Simulation summary

r²SCAN+U gives NpKRb2F8 (I-4m2) a magnetisation of 0.11 T. r²SCAN+rVV10 gives NpFr3Cl6 (C2/m) a magnetisation of 0.12 T. r²SCAN+U predicts that Rb2NaNpBr6 (P21/c) has a magnetisation of 0.13 T. r²SCAN+rVV10 gives PuNa2CsI6 (R3) a magnetisation of 0.14 T. r²SCAN+U+rVV10 gives NiTlNaCl6 (P-31c) a magnetisation of 0.11 T. r²SCAN gives Ag2Ca5Sr2 (Cmce) a magnetisation of 0.021 T and a spin polarisation at Fermi level of 14 %. r²SCAN gives AlGa6Sr12 (Im-3) a magnetisation of 0.059 T and a spin polarisation at Fermi level of 49 %. r²SCAN gives PuCe2Ca3N6 (C2/m) a magnetisation of 0.25 T. r²SCAN predicts that PtFe3O (Pm-3m) has a magnetisation of 1.92 T and a spin polarisation at Fermi level of -67 %. r²SCAN+U+rVV10 gives MnCeBr6 (P-31m) a magnetisation of 0.22 T. r²SCAN predicts that GaVCo2 (P4/mmm) has a magnetisation of 0.53 T and a spin polarisation at Fermi level of 81 %. When GaVCo2 (L2_1 Heusler, Fm-3m) is measured, the saturation moment per atom is 0.48 μB. r²SCAN predicts that InAuTiZr (P4mm) has a magnetisation of 0.12 T and a spin polarisation at Fermi level of 33 %. r²SCAN+U gives CrAgSrF6 (P21/c) a magnetisation of 0.28 T. r²SCAN+U gives NpYLi2F8 (I-4) a magnetisation of 0.31 T. r²SCAN predicts that Pt5VP (P4/mmm) has a magnetisation of 0.23 T and a spin polarisation at Fermi level of 73 %. r²SCAN+U gives CsTiS2O8 (P-1) a magnetisation of 0.062 T. r²SCAN predicts that RhBa2O4 (I41/acd) has a magnetisation of 0.11 T and a spin polarisation at Fermi level of -84 %. r²SCAN gives RhCrTi2 (P4/mmm) a magnetisation of 0.18 T and a spin polarisation at Fermi level of -60 %. r²SCAN predicts that Ru3V2Sc (P4/mmm) has a magnetisation of 0.092 T and a spin polarisation at Fermi level of 53 %. r²SCAN predicts that Ce2NiCrS5 (Cmc21) has a magnetisation of 0.26 T and a spin polarisation at Fermi level of 100 %. r²SCAN gives Au2Sc7Se2 (Imm2) a magnetisation of 0.11 T and a spin polarisation at Fermi level of 33 %. r²SCAN gives Zn2Rh4VHf (P4/mmm) a magnetisation of 0.090 T and a spin polarisation at Fermi level of 53 %. r²SCAN predicts that AlPt7Ni4 (P-1) has a magnetisation of 0.35 T and a spin polarisation at Fermi level of -54 %. r²SCAN gives AmCuS2 (P21/c) a magnetisation of 0.90 T and a spin polarisation at Fermi level of 100 %.